First-principles data

| Formula | Space group | Method | Remark | Volume [Å³/atom] |
|---|---|---|---|---|
| KC$_{2}$N$_{2}$Br | C2/m | r²SCAN | - | 23.4 |
| Pb$_{2}$CdS$_{3}$ | Cmcm | PET-OMAD-S (machine-learned potential) | - | 23.8 |
| ZnCd$_{4}$S$_{2}$Te$_{3}$ | Cm | Stillinger-Weber (force field) | - | 28.8 |
| Ta$_{3}$MoW$_{2}$Al$_{2}$ | I4mm | HSE | - | 16.4 |
| Ta$_{5}$VPt$_{2}$ | P-4m2 | MACE-MPA-0 (machine-learned potential) | - | 16.8 |
| ordered Ta$_{1.25}$Nb$_{0.75}$N$_{3}$ | Pm | r²SCAN | - | 10.0 |
| Cs$_{2}$PbSn$_{2}$Te$_{4}$ | C2/m | GGA-PBEsol | - | 38.4 |
| HfTiTa2Cr2 | C2/m | GGA-PBEsol | - | 15.8 |
| Ti$_{3}$MoCu$_{2}$ | P4/mmm | EAM (force field) | doubtful: it relaxed to a cell whose proportions differ from the given one's by over 8% | 15.4 |
| TiNbCN | C2/m | MACE-MPA-0 (machine-learned potential) | - | 10.5 |
| CsCa$_{2}$O$_{6}$I | R3 | SevenNet-0 (machine-learned potential) | - | 16.5 |
| BaFeCuGa$_{5}$ | C2/m | PET-OMat-S (machine-learned potential) | - | 19.3 |
| SrLa$_{2}$Sn$_{2}$ | P4/mbm | MACE-MPA-0 (machine-learned potential) | - | 34.5 |
| Y2IrNi | P21/m | PET-OMat-S (machine-learned potential) | - | 21.0 |
| Mg2Cd2Te3Se | C2 | HSE | - | 32.7 |
| Ba$_{2}$N$_{2}$F | C2/c | r²SCAN | - | 19.8 |
| NaScSn2O6 | R3 | r²SCAN | - | 12.1 |
| Ir$_{4}$CuAl$_{5}$ | P4/mmm | GGA-PBEsol | - | 13.3 |
| Rb$_{2}$NiBi$_{2}$ | Cmcm | GGA-PBEsol | - | 34.7 |
| ZnWSe$_{4}$ | Pnc2 | PET-OMat-S (machine-learned potential) | - | 22.1 |
| CsCd$_{2}$BO$_{3}$Cl$_{2}$ | R32 | GGA-PBEsol | - | 26.4 |
| Cd$_{4}$HgSSe$_{4}$ | Imm2 | GGA-PBEsol | - | 27.5 |
| HfTiZnGa | I-4m2 | GGA-PBEsol | - | 16.2 |
| BaMnAl3 | Pm-3m | GGA-PBEsol | - | 21.0 |
| TiNb$_{5}$Rh$_{4}$Cu$_{4}$Al$_{2}$ | Fmm2 | GGA-PBEsol | - | 14.7 |
| YW$_{4}$Cu$_{3}$O$_{12}$ | Im-3 | HSE | - | 11.0 |
| K2PdS2 | Pbam | GGA-PBEsol | - | 23.9 |
| SrCaHgAs2 | Cmc21 | HSE | - | 26.7 |
| Mg$_{4}$TeSeCl$_{4}$ | C2/m | DFT-LDA | - | 21.9 |
| Ta$_{2}$NbSi$_{2}$ | P4/mbm | MS-B86bl | - | 15.7 |
| La$_{3}$Mn$_{2}$N$_{5}$ | Immm | PET-OMat-S (machine-learned potential) | not the ground state | 14.3 |
| Cr4Fe | I4/m | r²SCAN | - | 11.3 |